Q: What does hybrid DFT (HSE06) give for neutral V_Ba (6-fold site) in Ba4BiI5 in Immm (30-atom cell)?
A: The calculated width of the largest electronic gap close to EF is 1.013 eV, the calculated HOMO-LUMO gap is 0.778 eV, the total magnetic moment per cell is 2 Bohr magnetons and the maximum spin magnetic moment on a single atom is 0.591 Bohr magnetons.

Q: What does hybrid DFT (HSE06) give for a film with its surfaces parallel to the (10-10) planes of Mg3Y3Pd2Au (about 13 Å thick (on the ordered crystal's own axes), with Sc for the outermost Y)?
A: The calculated VBM–CBM gap is 0.00 eV.

Q: What does DFT (PBEsol) give for CsKLiSb in P21/m?
A: The calculated VBM–CBM gap is 1.06 eV.

Task: estimate the PET-MAD-S 1.6 (machine-learned potential) result for a neutral Rh-on-Ge antisite (site 1 of 3) in MgLa2Rh3Ge4 in P-4m2 (30-atom cell, from the pure elements).
Answer: formation energy 1.01 eV

Q: What does DFT (r2SCAN) give for neutral V_Hf in CoHfF6 in Fm-3m (32-atom cell)?
A: The average outward displacement of the defect's nearest neighbors is 0.290 Å and the maximum atomic displacement in the host lattice is 0.290 Å.

Task: estimate the hybrid DFT (HSE06) result for BaPbTiNbO6 in I4/mmm (remark: doubtful: it includes the strain energy of another functional's geometry).
Answer: ΔHf -2.68 eV atom⁻¹

Q: What does hybrid DFT (HSE06) give for Ir_Si in Hf3Si2 in P4/mbm (1 in 12) (remark: doubtful: it includes the strain energy of another functional's geometry)?
A: The substitution energy E_sub is 0.75 eV.

Q: What does HSE06+D3(BJ) give for neutral V_Br (site 3 of 3) in ZrIBr2 in Amm2 (32-atom cell, from the pure elements) (remark: doubtful: it includes the strain energy of another functional's geometry)?
A: The formation energy is 4.30 eV.

Q: What does HISS give for a (1 0 0)-oriented Al3PAs2 surface in C2 (17.8 Å film) (remark: doubtful: it includes the strain energy of another functional's geometry)?
A: The surface energy γ is 0.98 J/m2.

Q: What does DFT (LDA) give for a (0 0 1)-oriented WRh4Pt4 surface in I4/mmm (5.8 Å film)?
A: The E_vac − EF is 5.35 eV.

Q: What does DFT (PBEsol) give for a (0 0 1)-oriented B-Ta2O5 surface in C2/c (8.1 Å film)?
A: The surface energy γ is 1.63 J/m2.

Task: estimate the DFT (r2SCAN) result for a (1 0 0)-oriented SrFeRhAs2 surface in I-4m2 (6.0 Å film).
Answer: total magnetic moment per atom 0.49 μ_B/atom

Task: estimate the rev-vdW-DF2 result for Ge_Bi in Ti6ZnBi in Pm-3 (1 in 4) (remark: doubtful: it includes the strain energy of another functional's geometry).
Answer: substitution energy E_sub -1.70 eV

Q: What does DFT (PBEsol) give for a (0 1 0)-oriented In4GaAs3Sb2 surface in Cm (4.4 Å film)?
A: The ionization energy is 4.99 eV.

Task: estimate the PET-MAD-S 1.6 (machine-learned potential) result for neutral Sb_As (site 2 of 3) in Ga8P2As3Sb3 in P3m1 (48-atom cell, from the pure elements).
Answer: formation energy 0.49 eV

Task: estimate the rVV10 result for TaMo3SeS5Te2 in Cm.
Answer: ΔHf -0.75 eV atom⁻¹